compound  symmetry  method  remark  harmonic average of the effective mass of holes over crystal directions [mₑ]
BeHgCd₃STe₄  Pm, No. 6  PBEsol  doubtful: the gap is so narrow that the bands may be inverted  0.112